Simulation summary

- γ-brass Fe2Zn11: DFT-r2SCAN Fe 3d electron count per atom (filled states) 7.1, occupied Fe 3d band centre relative to EF -2.12 eV, Zn 3d electron count per atom (filled states) 10, occupied Zn 3d band centre relative to EF -7.75 eV
- Na2HfGe2O7 (space group P-1, triclinic): DFT-r2SCAN O 2p electron count per atom (filled states) 5.1, occupied O 2p band center relative to the valence band maximum -1.94 eV
- BiCu3S3 (space group P212121): DFT-r2SCAN Bi 6s electron count per atom (filled states) 1.9, occupied Bi 6s band center relative to the valence band maximum -11.08 eV, Bi 6p electron count per atom (filled states) 2.3, Cu 3d electron count per atom (filled states) 9.7, occupied Cu 3d band center relative to the valence band maximum -2.17 eV, S 3p electron count per atom (filled states) 4.8
- Cs2TaNiSe4 (space group C2/c): r2SCAN+rVV10 Cs 5p electron count per atom (filled states) 6.0, occupied Cs 5p band center relative to the valence band maximum -8.76 eV, Ni 3d electron count per atom (filled states) 8.7, occupied Ni 3d band center relative to the valence band maximum -1.75 eV, Ta 5d electron count per atom (filled states) 3.9, Se 4p electron count per atom (filled states) 4.7
- CaIrBO5 (space group P-1, triclinic): DFT-r2SCAN Ir 5d electron count per atom (filled states) 6.4, occupied Ir 5d band centre relative to EF -4.30 eV, B 2p electron count per atom (filled states) 1.0, occupied B 2p band centre relative to EF -6.17 eV, O 2p electron count per atom (filled states) 4.9, occupied O 2p band centre relative to EF -4.04 eV
- CoPdCl4 (space group C2/c, monoclinic): r2SCAN+U+rVV10 Co 3d electron count per atom (filled states) 7.2, occupied Co 3d band center relative to the valence band maximum -3.62 eV, Pd 4d electron count per atom (filled states) 8.8, occupied Pd 4d band center relative to the valence band maximum -1.78 eV, Cl 3p electron count per atom (filled states) 5.4, occupied Cl 3p band center relative to the valence band maximum -3.03 eV
- CaLa2Pd9 (space group R-3m, rhombohedral): DFT-r2SCAN La 5d electron count per atom (filled states) 2.1, occupied La 5d band centre relative to EF -2.85 eV, La 4f electron count per atom (filled states) 0.2, occupied La 4f band centre relative to EF -2.32 eV, Pd 4d electron count per atom (filled states) 9.3, occupied Pd 4d band centre relative to EF -2.73 eV
- AgAl4Se7 (space group Pmn2_1, orthorhombic): r2SCAN+rVV10 Ag 4d electron count per atom (filled states) 9.8, occupied Ag 4d band center relative to the valence band maximum -3.00 eV, Al 3p electron count per atom (filled states) 1.7, Se 4p electron count per atom (filled states) 4.6, occupied Se 4p band center relative to the valence band maximum -2.35 eV
- Na2InSnCl5 (space group Cmc2_1, orthorhombic): r2SCAN+rVV10 Cl 3p electron count per atom (filled states) 5.6, occupied Cl 3p band center relative to the valence band maximum -2.84 eV
- La8As4Se3S (space group R-3m, rhombohedral): r2SCAN+rVV10 La 5d electron count per atom (filled states) 2.0, La 4f electron count per atom (filled states) 0.2, occupied La 4f band centre relative to EF -2.35 eV, As 4s electron count per atom (filled states) 1.5, occupied As 4s band centre relative to EF -10.55 eV, As 4p electron count per atom (filled states) 3.7
- TiRh2 (space group Cmmm): DFT-r2SCAN Ti 3d electron count per atom (filled states) 2.7, occupied Ti 3d band centre relative to EF -2.35 eV, Rh 4d electron count per atom (filled states) 8.3, occupied Rh 4d band centre relative to EF -2.83 eV
- ZrRh3Al2 (space group P4/mmm, tetragonal): DFT-r2SCAN Zr 4d electron count per atom (filled states) 2.9, occupied Zr 4d band centre relative to EF -2.48 eV, Rh 4d electron count per atom (filled states) 8.4, occupied Rh 4d band centre relative to EF -2.93 eV, Al 3p electron count per atom (filled states) 2.1, occupied Al 3p band centre relative to EF -4.10 eV
- La4FeBi2 (space group I4/mmm, tetragonal): r2SCAN+rVV10 La 5d electron count per atom (filled states) 2.2, occupied La 5d band centre relative to EF -2.03 eV, La 4f electron count per atom (filled states) 0.2, occupied La 4f band centre relative to EF -1.38 eV, Fe 3d electron count per atom (filled states) 7.0, occupied Fe 3d band centre relative to EF -1.75 eV
- Mg2Cu2Al3 (space group C2/m, monoclinic): DFT-r2SCAN Cu 3d electron count per atom (filled states) 9.7, occupied Cu 3d band centre relative to EF -4.13 eV, Al 3p electron count per atom (filled states) 2.8, occupied Al 3p band centre relative to EF -3.64 eV
- Li4Gd3Pb4 (space group Immm, orthorhombic): DFT-r2SCAN Gd 5d electron count per atom (filled states) 2.1, occupied Gd 5d band centre relative to EF -1.70 eV, Gd 4f electron count per atom (filled states) 7.0, occupied Gd 4f band centre relative to EF -5.84 eV, Pb 6s electron count per atom (filled states) 1.5, occupied Pb 6s band centre relative to EF -8.52 eV
- Y7Co4InGe12 (space group P4/m, tetragonal): DFT-r2SCAN Y 4d electron count per atom (filled states) 2.2, occupied Y 4d band centre relative to EF -2.74 eV, Co 3d electron count per atom (filled states) 8.0, occupied Co 3d band centre relative to EF -1.74 eV, In 5s electron count per atom (filled states) 1.1, occupied In 5s band centre relative to EF -6.12 eV